Ac2 Cu1 O6 Ru1 [I4/m, tetragonal]
functional: r²SCAN+U
per-atom electron population of the occupied Cu(3d) states: 9.3
copper 3d band centre (filled states only, Fermi level at zero): -4.40 eV
per-atom electron population of the occupied Ac(6d) states: 1.0
actinium 6d band centre (filled states only, Fermi level at zero): -4.80 eV
per-atom electron population of the occupied Ac(5f) states: 0.4
actinium 5f band centre (filled states only, Fermi level at zero): -4.36 eV

Ga5 Sc4 Y1 [P4/mmm, tetragonal]
functional: r2SCAN
per-atom electron population of the occupied Ga(4p) states: 2.3
gallium 4p band centre (filled states only, Fermi level at zero): -2.67 eV

Al1 Fe1 Pt1 [Cmcm, orthorhombic]
functional: r2SCAN
per-atom electron population of the occupied Fe(3d) states: 6.7
iron 3d band centre (filled states only, Fermi level at zero): -2.85 eV
per-atom electron population of the occupied Pt(5d) states: 9.1
platinum 5d band centre (filled states only, Fermi level at zero): -4.30 eV
per-atom electron population of the occupied Al(3p) states: 2.4
aluminum 3p band centre (filled states only, Fermi level at zero): -4.62 eV

Ni8 Pd1 Sc3 [R3m, rhombohedral]
functional: r2SCAN
per-atom electron population of the occupied Sc(3d) states: 1.9
scandium 3d band centre (filled states only, Fermi level at zero): -2.39 eV
per-atom electron population of the occupied Ni(3d) states: 8.9
nickel 3d band centre (filled states only, Fermi level at zero): -1.98 eV
per-atom electron population of the occupied Pd(4d) states: 9.4
palladium 4d band centre (filled states only, Fermi level at zero): -2.97 eV

Ta4V3Rh [P4/mmm]
functional: r2SCAN
per-atom electron population of the occupied Ta(5d) states: 4.0
tantalum 5d band centre (filled states only, Fermi level at zero): -2.10 eV
per-atom electron population of the occupied V(3d) states: 4.0
vanadium 3d band centre (filled states only, Fermi level at zero): -1.30 eV
per-atom electron population of the occupied Rh(4d) states: 8.1
rhodium 4d band centre (filled states only, Fermi level at zero): -3.69 eV

Cl7 Cs3 Ge2 [I4/mmm, tetragonal]
functional: r²SCAN+rVV10
per-atom electron population of the occupied Cs(5p) states: 6.0
mean energy of the filled cesium 5p states measured from the valence band edge: -8.45 eV
per-atom electron population of the occupied Ge(4s) states: 1.9
mean energy of the filled germanium 4s states measured from the valence band edge: -6.93 eV
per-atom electron population of the occupied Ge(4p) states: 1.6
per-atom electron population of the occupied Cl(3p) states: 5.5

Sn3Se [Pmm2]
functional: r²SCAN+rVV10
per-atom electron population of the occupied Sn(5s) states: 1.6
tin 5s band centre (filled states only, Fermi level at zero): -7.05 eV
per-atom electron population of the occupied Sn(5p) states: 2.3
tin 5p band centre (filled states only, Fermi level at zero): -3.51 eV
per-atom electron population of the occupied Se(4p) states: 4.5
selenium 4p band centre (filled states only, Fermi level at zero): -3.60 eV

Ti4Co2Ga5 [P2/m]
functional: r2SCAN
per-atom electron population of the occupied Ga(4p) states: 2.3
gallium 4p band centre (filled states only, Fermi level at zero): -3.32 eV

matlockite-type GdOCl
functional: r2SCAN
per-atom electron population of the occupied Cl(3p) states: 5.5
mean energy of the filled chlorine 3p states measured from the valence band edge: -1.97 eV

B2 NiBe
functional: r2SCAN
per-atom electron population of the occupied Ni(3d) states: 8.8
nickel 3d band centre (filled states only, Fermi level at zero): -2.69 eV

InGaBi [P21/m]
functional: r²SCAN+rVV10
per-atom electron population of the occupied In(5s) states: 1.4
indium 5s band centre (filled states only, Fermi level at zero): -4.82 eV
per-atom electron population of the occupied In(5p) states: 1.6
per-atom electron population of the occupied Ga(4s) states: 1.4
gallium 4s band centre (filled states only, Fermi level at zero): -5.63 eV
per-atom electron population of the occupied Ga(4p) states: 1.9

As1 Ni1 Se1 [Pca21, orthorhombic]
functional: r2SCAN
per-atom electron population of the occupied Se(4p) states: 4.4
selenium 4p band centre (filled states only, Fermi level at zero): -4.35 eV

Br5 Fe1 H2 [P21/m, monoclinic]
functional: r²SCAN+U+rVV10
per-atom electron population of the occupied Fe(3d) states: 6.0
mean energy of the filled iron 3d states measured from the valence band edge: -5.70 eV
per-atom electron population of the occupied H(1s) states: 0.5
mean energy of the filled hydrogen 1s states measured from the valence band edge: -4.52 eV
per-atom electron population of the occupied Br(4p) states: 5.4
mean energy of the filled bromine 4p states measured from the valence band edge: -1.64 eV

Ba2 Cu1 O6 U1 [I4/m, tetragonal]
functional: r²SCAN+U
per-atom electron population of the occupied U(5f) states: 2.5
mean energy of the filled uranium 5f states measured from the valence band edge: -2.44 eV
per-atom electron population of the occupied O(2p) states: 4.9
mean energy of the filled oxygen 2p states measured from the valence band edge: -2.57 eV

Li6 Mg3 Zn1 [P21/m, monoclinic]
functional: r2SCAN
per-atom electron population of the occupied Zn(3d) states: 10
zinc 3d band centre (filled states only, Fermi level at zero): -7.08 eV

Li1 Sb2 Se6 Tl3 [C2/m, monoclinic]
functional: r²SCAN+rVV10
per-atom electron population of the occupied Tl(6s) states: 1.7
thallium 6s band centre (filled states only, Fermi level at zero): -4.78 eV
per-atom electron population of the occupied Tl(6p) states: 1.2
per-atom electron population of the occupied Sb(5s) states: 1.8
antimony 5s band centre (filled states only, Fermi level at zero): -8.63 eV
per-atom electron population of the occupied Sb(5p) states: 2.5